According to RPBE//rev-vdW-DF2, the reaction dmbd* → CH3C(CH2)C(CH2)CH2* + H* on Al-terminated RuAl(100) (dmbd: 2,3-dimethylbutadiene) has an activation barrier from the adsorbed reactant of 1.53 eV and an energy of the transition state relative to the gas-phase reactant of 0.64 eV.

At the RPBE//rev-vdW-DF2 level, the reaction CH3CCH* → CH2CCH* + H* on Al/Sc-terminated Al3Sc(111) shows an activation barrier from the adsorbed reactant of 1.21 eV and an energy of the transition state relative to the gas-phase reactant of -0.22 eV.

According to rev-vdW-DF2, Al(CH3)F* dissociation into AlF* and CH3* on Mo(321) (remark: this method missed its lab check) has an activation barrier from the adsorbed reactant of 0.05 eV.

At the optB88-vdW//rev-vdW-DF2 level, the decomposition of SiBrCl2* into SiCl2* and Br* over Si/Ti-terminated TiSi2(131) in the C54 phase (lattice constants ordered a < b < c) (remark: the same calculation in rev-vdW-DF2 missed its lab check) shows an activation barrier from the adsorbed reactant of 0.01 eV.

According to r²SCAN+rVV10//rev-vdW-DF2, the dissociation step *AlH2(CH2CHCH2) → *AlH2 + *CH2CHCH2 on the (110) facet of IrAl terminated by both Al and Ir (remark: the same calculation in rev-vdW-DF2 missed its lab check; a bond is so stretched that an adsorbate may be little more than its pieces; the barrier may be far too high, as the path may not begin at the reactant's lowest pose; an earlier saddle may be higher) has an activation barrier from the adsorbed reactant of 1.53 eV.

According to RPBE//rev-vdW-DF2, the reaction CH2OH* → CH2* + OH* on Ru(0001) has an activation barrier from the adsorbed reactant of 0.55 eV.

According to optB88-vdW//rev-vdW-DF2, the reaction CHCHC* → C2H2* + C* on Si-terminated hexagonal MoSi2(10-11) (remark: the same calculation in rev-vdW-DF2 missed its lab check; the saddle has no imaginary mode on a rigid slab; the barrier may be too low, as DFT didn't follow the whole path) has an activation barrier from the adsorbed reactant of 1.69 eV.

According to RPBE//rev-vdW-DF2, CH2C* → CH2* + C* on W(110) has an activation barrier from the adsorbed reactant of 1.23 eV.

At the r²SCAN+rVV10//rev-vdW-DF2 level, the dissociation of adsorbed CH3CH(CH3)O into adsorbed CH3C(CH3)O and H on Rh(111) (remark: the same calculation in rev-vdW-DF2 missed its lab check; the slab's lower magnetic state isn't used) shows an activation barrier from the adsorbed reactant of 0.58 eV.

At the optB88-vdW//rev-vdW-DF2 level, the dissociation of adsorbed IrF5 into adsorbed IrF4 and F on Ir(211) (remark: the same calculation in rev-vdW-DF2 missed its lab check) shows an activation barrier from the adsorbed reactant of 0.13 eV.

According to rev-vdW-DF2, the dissociation of adsorbed Mo(NH)F4 into adsorbed MoNF4 and H on Mo/N-terminated β-Mo2N(001) (remark: this method missed its lab check) has an activation barrier from the adsorbed reactant of 1.35 eV.

According to RPBE//rev-vdW-DF2, Al(N(CH3)2)(CH3O)(ad) dissociation to Al(CH3O)(ad) + N(CH3)2(ad) over Al3Ta(110) (Al termination) has an activation barrier from the adsorbed reactant of 1.10 eV.

At the RPBE//rev-vdW-DF2 level, dissociation of adsorbed CH into C and H adatoms on the Al-terminated Al3Ti(110) surface shows an activation barrier from the adsorbed reactant of 1.30 eV.

According to optB88-vdW//rev-vdW-DF2, dissociation of adsorbed CH into C and H adatoms on the Si-terminated NbSi2(10-12) surface (remark: the same calculation in rev-vdW-DF2 missed its lab check) has an activation barrier from the adsorbed reactant of 1.57 eV.

According to rev-vdW-DF2, the decomposition of chemisorbed or physisorbed CH2 to surface-bound CH and H on Ni/Si-terminated NiSi(111) (remark: this method missed its lab check) has an activation barrier from the adsorbed reactant of 1.29 eV.

According to rev-vdW-DF2, the reaction Ta(CH3O)* → Ta* + CH3O* on N-terminated ε-TaN(10-11) (remark: this method missed its lab check) has an activation barrier from the adsorbed reactant of 1.24 eV.

At the r²SCAN+rVV10//rev-vdW-DF2 level, the reaction SiCl2CH2CHCH2* → SiClCH2CHCH2* + Cl* on Si-terminated NiSi2(111) (remark: the same calculation in rev-vdW-DF2 missed its lab check) shows an activation barrier from the adsorbed reactant of 0.71 eV.

According to r²SCAN+rVV10//rev-vdW-DF2, SiCl(ads) → Cl(ads) + Si(ads) on CoSi(100) (Co/Si termination) (remark: the same calculation in rev-vdW-DF2 missed its lab check; the slab's lower magnetic state isn't used) has an activation barrier from the adsorbed reactant of 0.10 eV.

According to r²SCAN+rVV10//rev-vdW-DF2, splitting of chemisorbed Cu(CH3) into a copper adatom and adsorbed CH3 on Cu(111) (remark: the same calculation in rev-vdW-DF2 missed its lab check) has an activation barrier from the adsorbed reactant of 0.49 eV.

According to r²SCAN+rVV10//rev-vdW-DF2, the reaction cyclo[CH2CHCHCHCHCH]* → C6H6* + H* on Si-terminated Mo3Si(110) (remark: the same calculation in rev-vdW-DF2 missed its lab check) has an activation barrier from the adsorbed reactant of 1.29 eV.

According to RPBE//rev-vdW-DF2, CpAl(CH3CH(CH2)CH3)(ads) → Al(CH3CH(CH2)CH3)(ads) + Cp(ads) on the Al/Co-terminated (110) surface of CoAl (remark: the program warned about an electronic state) has an activation barrier from the adsorbed reactant of 0.31 eV.

At the r²SCAN+rVV10//rev-vdW-DF2 level, the dissociation of adsorbed CCHCHCHC into adsorbed CCHCHCC and H on Al/Ni-terminated NiAl(110) with 8.5 preadsorbed O atoms per nm² (0.94 nm² cell) (remark: the same calculation in rev-vdW-DF2 missed its lab check on clean surfaces' barriers; the layer rearranges into a higher form than its reference, and a lower one may exist; the surface itself rearranges) shows an activation barrier from the adsorbed reactant of 2.63 eV and a reverse activation barrier from the separately adsorbed products of 1.43 eV.

According to rev-vdW-DF2, CHCCH(ads) → CHC(ads) + CH(ads) on TaSi2(10-12) with Si termination (remark: this method missed its lab check; the surface itself rearranges) has an activation barrier from the adsorbed reactant of 1.17 eV.

At the rev-vdW-DF2 level, Ni(CH2CHCH2)2* dissociation into Ni(CH2CHCH2)* and CH2CHCH2* on Ni(111) (remark: this method missed its lab check; close to its periodic image, so may depend on the cell's size; it probably has a faster way to split; DFT didn't follow the whole path) shows an activation barrier from the adsorbed reactant of 0.36 eV and an energy of the transition state relative to the gas-phase reactant of -1.72 eV.